Calculated properties

Co2MnGe in Fm-3m (transition: Curie) was studied in r2SCAN linear response, where its mean-field Curie temperature by linear response equals 1328 K, its Curie-Weiss temperature by linear response equals 1122 K, its magnon bandwidth by linear response equals 661 meV and its spin-wave stiffness by linear response equals 718 meV Å². When Co2MnGe (Fm-3m) is measured, the spin-wave stiffness is 380 meV Å² (film, 298 K, Brillouin light scattering).

Within r2SCAN+U linear response, GdNi in Cmcm, No. 63 (transition: Curie) is found to have a mean-field Curie temperature by linear response of 270 K, a Curie-Weiss temperature by linear response of 270 K, a magnon bandwidth by linear response of 27 meV and a spin-wave stiffness by linear response of 62 meV Å². In experiments on GdNi (Cmcm), the Curie-Weiss temperature is 77 K.

Hf₃Co₈Cu in R3m, No. 160 (transition: Curie) was studied in r2SCAN linear response, where its mean-field Curie temperature by linear response equals 1169 K, its Curie-Weiss temperature by linear response equals 1165 K, its magnon bandwidth by linear response equals 766 meV and its spin-wave stiffness by linear response equals 341 meV Å².

Within r2SCAN linear response, inverse Heusler Fe₂CoGa (transition: Curie) is found to have a mean-field Curie temperature by linear response of 1684 K, a Curie-Weiss temperature by linear response of 1486 K, a magnon bandwidth by linear response of 910 meV and a spin-wave stiffness by linear response of 514 meV Å².